Formula, Symmetry, Theory, Absorption cross section per unit volume of a small sphere in water from 400 to 700 nm [μm²/μm³], Absorption cross section per unit volume of a small sphere in water from 700 to 1350 nm [μm²/μm³]
ScZrRhZn, P4mm, r²SCAN, 18, 5.1
Sr3AuAl3Si2, "P-62m, hexagonal", r²SCAN, 13, 3.1
Ag2Ga3Sn, "Cmcm, orthorhombic", r²SCAN, 8.0, 1.7
MgRu2Si, Cmcm, r²SCAN, 18, 4.0
VMoCr2, "Fm-3m, cubic", r²SCAN, 6.8, 4.6
BaZnSb2, Pnma, r2SCAN+rVV10, 8.8, 3.2
Ni12GeSi3, "P4/mmm, tetragonal", r²SCAN, 16, 2.2
SnBi2As3, "I4/mmm, tetragonal", r2SCAN+rVV10, 3.9, 1.1
ScHfRhCu, F-43m, r²SCAN, 21, 8.3
Mg2Zn2Al3, "C2/m, monoclinic", r²SCAN, 6.0, 2.2
Sr2Au3Ga4Ge, "P-4m2, tetragonal", r²SCAN, 21, 4.2
BaSr3In3, "R-3m, rhombohedral", r²SCAN, 30, 10